Calculated properties

compound	space group	system	functional	remark	result
La(SeO<sub>3</sub>)F	P2<sub>1</sub>/m, No. 11	holes	HSE06 + SOC	-	Seebeck coefficient α for a doping density of 1e+18/cm³ at 900 K 768 uV/K; Seebeck coefficient α for a doping density of 1e+19/cm³ at 900 K 570 uV/K; Seebeck coefficient α for a doping density of 1e+20/cm³ at 900 K 372 uV/K; Seebeck coefficient α for a doping density of 1e+21/cm³ at 900 K 179 uV/K
Tl<sub>2</sub>CeBr<sub>5</sub> (thallium cerium bromide)	Pnma, No. 62	Tl 4f XPS peak, reference: thallium, in space group 194	r2SCAN	-	core-level-to-VBM binding energy difference 118.40 eV; core-level ΔE<sub>b</sub> 0.60 eV; initial-state BE shift -1.02 eV; screening contribution to the core-level shift 1.62 eV
Sr<sub>2</sub>ScNbO<sub>6</sub> (strontium scandium niobium oxide)	C2/m, No. 12	-	r2SCAN	has imaginary modes	most negative vibrational frequency of the lattice -54 cm^-1; frequency of the highest phonon mode 821 cm^-1
NdSBr	P2<sub>1</sub>/c, No. 14	-	r2SCAN+rVV10	-	one-dimensional r.m.s. amplitude of vibration of neodymium atoms at 298 K 0.094 Å; one-dimensional r.m.s. amplitude of vibration of sulfur atoms at 298 K 0.099 Å; one-dimensional r.m.s. amplitude of vibration of bromine atoms at 298 K 0.131 Å
CsTmCoS<sub>3</sub> (cesium thulium cobalt sulfide)	Cmcm, No. 63	-	r2SCAN+rVV10	-	vib. free energy (50 K) 32 meV atom⁻¹; vib. free energy (100 K) 27 meV atom⁻¹; vib. free energy (200 K) 7 meV atom⁻¹; vib. free energy (298 K) -24 meV atom⁻¹; vib. free energy (600 K) -162 meV atom⁻¹; vib. free energy (1000 K) -403 meV atom⁻¹
Ca2Nb2O7	C2/m	electrons	HSE06 + SOC	-	Seebeck coefficient α for a doping density of 1e+18/cm³ at 600 K -781 uV/K; Seebeck coefficient α for a doping density of 1e+19/cm³ at 600 K -583 uV/K; Seebeck coefficient α for a doping density of 1e+20/cm³ at 600 K -384 uV/K; Seebeck coefficient α for a doping density of 1e+21/cm³ at 600 K -183 uV/K
Y<sub>2</sub>MgRhO<sub>6</sub> (yttrium magnesium rhodium oxide)	P2<sub>1</sub>/c, No. 14	-	PBEsol+U	-	strongest infrared line wavenumber 566 cm^-1; intensity of the strongest IR band 1042 km/mol; ΣI_IR 8614 km/mol; highest polar LO phonon frequency 663 cm^-1
Ca<sub>2</sub>NI	P6<sub>3</sub>/mmc, No. 194	for T = 300 K	r2SCAN	-	frequency below which phonons contribute 50% of κ<sub>L</sub> 63 cm^-1; frequency below which phonons contribute 90% of κ<sub>L</sub> 193 cm^-1
TlGdTe2	R-3m	at 300 K	r2SCAN+rVV10	-	median free path of the heat carriers 18 nm; median heat-carrier speed 1.4 km s⁻¹; τ<sub>median</sub> of heat-conducting phonons 11 ps
bertrandite (Be<sub>4</sub>Si<sub>2</sub>O<sub>7</sub>(OH)<sub>2</sub>)	-	-	r2SCAN	-	rms vibrational amplitude of Be in the a direction at 298 K 0.075 Å; u<sub>rms</sub>(Be) along b at 298 K 0.073 Å; Be c-axis RMS displacement at 298 K 0.070 Å; rms vibrational amplitude of H in the a direction at 298 K 0.141 Å; u<sub>rms</sub>(H) along b at 298 K 0.165 Å; H c-axis RMS displacement at 298 K 0.164 Å
cesium tetrabromoaluminate	Pnma, No. 62	holes	r2SCAN + SOC	-	Seebeck coefficient α for a doping density of 1e+18/cm³ at 600 K 740 uV/K; Seebeck coefficient α for a doping density of 1e+19/cm³ at 600 K 542 uV/K; Seebeck coefficient α for a doping density of 1e+20/cm³ at 600 K 344 uV/K; Seebeck coefficient α for a doping density of 1e+21/cm³ at 600 K 153 uV/K
Ag<sub>2</sub>ZnIn<sub>2</sub>S<sub>5</sub> (silver zinc indium sulfide)	Cm, No. 8	-	r2SCAN	-	rms vibrational amplitude of Ag in the a direction at 298 K 0.170 Å; u<sub>rms</sub>(Ag) along b at 298 K 0.199 Å; Ag c-axis RMS displacement at 298 K 0.168 Å; rms vibrational amplitude of Zn in the a direction at 298 K 0.120 Å; u<sub>rms</sub>(Zn) along b at 298 K 0.126 Å; Zn c-axis RMS displacement at 298 K 0.127 Å